With DFT (PBEsol), we obtain for Mn2FeTe3 (space group R32) a mean density of states in a window of roughly ±0.4 eV centred on E_F of 1.023 states/eV per atom, a degree of spin polarisation around E_F of -42.17 % and a maximum local spin moment of 3.576 Bohr magnetons.

Calculations on ZrHf7Si8 (space group Pmmm) with rSCAN yield a mean density of states in a window of roughly ±0.4 eV centred on E_F of 0.462 states/eV per atom.

Calculations on SrYCoO4 (space group I4mm) with AM05 yield a mean density of states in a window of roughly ±0.4 eV centred on E_F of 0.306 states/eV per atom.

With rSCAN, we obtain for ZnFeO2 (space group Pmmm) (remark: doubtful: the cells may be in different spin or electronic states, so their differences needn't come from the stated change) a mean density of states in a window of roughly ±0.4 eV centred on E_F of 0.466 states/eV per atom and a maximum local spin moment of 3.527 Bohr magnetons.

Calculations on Nb2HfN3 (space group C2/m) with DFT (PBE) yield a mean density of states in a window of roughly ±0.4 eV centred on E_F of 0.362 states/eV per atom.

Calculations on TaNbC2 (space group R-3m) with DFT (PBEsol) yield a mean density of states in a window of roughly ±0.4 eV centred on E_F of 0.330 states/eV per atom.

With LAK, we obtain for Ru11Pt (space group Pmm2) (+1.5% uniaxial strain along [100]) a mean density of states in a window of roughly ±0.4 eV centred on E_F of 0.846 states/eV per atom.

Calculations on Mo3ReS8 (space group Imm2) (+2.4% uniaxial strain along [100], other dimensions held) with PBE+D3(BJ) (remark: doubtful) yield a mean density of states in a window of roughly ±0.4 eV centred on E_F of 0.266 states/eV per atom.

With PW91, we obtain for RuPd (space group P4/mmm) (using the MnPd cell parameters) a mean density of states in a window of roughly ±0.4 eV centred on E_F of 1.478 states/eV per atom.

Calculations on NbWAl10 (space group R-3) with DFT (PBEsol) yield a mean density of states in a window of roughly ±0.4 eV centred on E_F of 0.218 states/eV per atom.

With PBE+D3(BJ), we obtain for TaPt3Se8 (space group P2/m) (+2.4% biaxial strain in the (100) plane) (remark: doubtful: the average over energy may be far from the value at the Fermi level itself, and can even change the other way) a mean density of states in a window of roughly ±0.4 eV centred on E_F of 0.385 states/eV per atom.

With DFT (PBE), we obtain for FeSb (space group P63/mmc) (remark: doubtful: the average over energy may be far from the value at the Fermi level itself, and can even change the other way) a mean density of states in a window of roughly ±0.4 eV centred on E_F of 1.358 states/eV per atom.

Calculations on Zr3Mo2Si3 (space group P63/mcm) (using the Zr3Ti2Si3 cell parameters) with DFT (r2SCAN) yield a mean density of states in a window of roughly ±0.4 eV centred on E_F of 0.530 states/eV per atom.

With PBE+D3(BJ), we obtain for TaW2ReS8 (space group P-6m2) a mean density of states in a window of roughly ±0.4 eV centred on E_F of 0.367 states/eV per atom and a degree of spin polarisation around E_F of 13.05 %.

With DFT (LDA), we obtain for MoCoAl10 (space group R-3) (uniaxial ε_[1-100] = -1.5%, ε_⊥ = 0) a mean density of states in a window of roughly ±0.4 eV centred on E_F of 0.455 states/eV per atom, an E_strained − E_unstrained of 1.862 meV/atom and an applied uniaxial stress (σ > 0 for tension) of -2.730 GPa.

With DFT (PBEsol), we obtain for HfWTi2O8 (space group Pmm2) a mean density of states in a window of roughly ±0.4 eV centred on E_F of 0.141 states/eV per atom, a Voigt–Reuss–Hill shear modulus of 33.15 GPa, a Young's modulus (Voigt–Reuss–Hill average) of 90.41 GPa, a VRH Poisson's ratio of 0.364, a polycrystalline longitudinal elastic wave velocity v_l of 5.748 km/s and a polycrystalline shear wave velocity of 2.660 km/s.